{"formula": "2D α-In2Se3-like GaInS2Se with the bottom-to-top atomic sequence S-Ga-Se-In-S", "case": "the polar form is the one with its fourfold metal below, in a form that is polar, but stacked as AbBaC, on the polar form's lattice", "xc": "PBEsol", "remark": "not checked against measurements", "ΔE relative to the polar phase [meV per 5-atom cell]": -0.35}